bare ruthenium (0001) substrate, band of the symmetric Ru-O stretch of O bonded to three Ru (one mode per cell) at the reacting site after the step MoO2Cl2 → MoOCl2* + O*, cell covering 1.0 square nanometres
functional: rev-vdW-DF2
remark: the product may have lower forms
mean length of the stretching bonds: 1.995 Å

Cl-terminated Si(001)-(2×1), band of the symmetric Ge-H stretch of GeH3 bonded to Ge (one mode per cell) at the reacting site after the step GeH4(g) + Cl* → GeH3* + HCl(g) (at a surface Ge atom next to Si), cell covering 2.4 square nanometres
functional: PBEsol
remark: the product may have lower forms
mean length of the stretching bonds: 1.530 Å

amorphous SiO<sub>2</sub> with a surface OH density of 4.1 nm⁻², band of the O-H stretch of weakly hydrogen-bonded OH bonded to Si (3 modes per cell) at the reacting site after the step O-H* + HfCl4 → O-HfCl3* + HCl, cell covering 1.5 square nanometres
functional: PBEsol
remark: one small patch, and a learned potential made the glass; the product may have lower forms
mean length of the stretching bonds: 0.980 Å

NH<sub>2</sub>/H-terminated AlN(10-10) (one NH<sub>2</sub> on each surface Al, one H on each surface N), band of the symmetric N-H stretch of weakly hydrogen-bonded NH2 bonded to Al and Hf (one mode per cell) at the reacting site after the step N-H* + Hf(NEtMe)4 → N-Hf(NEtMe)3* + HNEtMe, cell covering 0.9 square nanometres
functional: rev-vdW-DF2
remark: the product may have lower forms
mean length of the stretching bonds: 1.032 Å

OH-terminated α-Al<sub>2</sub>O<sub>3</sub>(0001) with 15.3 bridging OH nm⁻², band of the O-H stretch of hydrogen-bonded OH bonded to two Al and Hf (one mode per cell) at the reacting site after the step O-H* + Hf(OMe)4 → O-Hf(OMe)3* + MeOH, cell covering 1.4 square nanometres
functional: r²SCAN+rVV10
remark: the product may have lower forms
mean length of the stretching bonds: 0.973 Å
Cartesian force constant between the bond's two atoms (along the bond): 43.9 eV/Å²
hydrogen-bond length from H to O: 2.00 Å

(0001)-oriented β-Si<sub>3</sub>N<sub>4</sub> with 6.0 NH<sub>2</sub> and 6.0 NH surface species per nm², band of the symmetric Mo-Cl stretch of Cl bonded to Mo (one mode per cell) at the reacting site before the step N-MoCl4* + NH3 → N-MoCl3(NH2)* + HCl (earlier: MoCl5 binds at N-H and loses Cl as HCl; one surface proton had also moved), cell covering 1.5 square nanometres
functional: r²SCAN+rVV10
mean length of the stretching bonds: 2.351 Å
Cartesian force constant between the bond's two atoms (along the bond): 9.0 eV/Å²

hydroxylated monoclinic HfO2(-111), with 2.3 terminal OH and 2.3 bridging OH per nm², band of the antisymmetric Hf-O stretch of O bonded to three Hf (mixed with the skeletal bend at Hf bonded to Cl and six O; one mode per cell) at the reacting site before the step O-HfCl3* + H2O → O-HfCl2(OH)* + HCl (earlier: HfCl4 binds at O-H and loses Cl as HCl), 1.3 nm² cell
functional: r²SCAN+rVV10
mean length of the stretching bonds: 2.020 Å
Cartesian force constant between the bond's two atoms (along the bond): 9.9 eV/Å²
share of the named motion in the band: 40 %

Ge(100)-(2×1) with 0.5 ML OH and 0.5 ML H (one of each on every dimer, OH all on one side of the row), band of the symmetric C-H stretch of CH3 bonded to Si (3 modes per cell) at the reacting site after the step O-H* + SiMe3(NMe2) → O-SiMe3* + HNMe2, cell covering 1.3 square nanometres
functional: PBEsol
remark: the product may have lower forms
mean length of the stretching bonds: 1.104 Å

hydroxylated β-Ga<sub>2</sub>O<sub>3</sub>(010) slab carrying 5.8 bridging and 5.8 terminal OH groups per square nanometer, band of the Ga-O stretch of OH bonded to Ga (the 3rd highest in wavenumber of 3 such; 2 modes per cell), cell covering 1.4 square nanometres
functional: rev-vdW-DF2
mean length of the stretching bonds: 1.924 Å

H-covered In0.5Ga0.5P(001)-2×2, band of the antisymmetric P-H stretch of PH2 bonded to P (one mode per cell) at the reacting site after the step PH3(g) + H* → PH2* + H2(g) (at a surface P atom; with one H on each dimer), cell covering 1.3 square nanometres
functional: PBEsol
remark: the product may have lower forms
mean length of the stretching bonds: 1.435 Å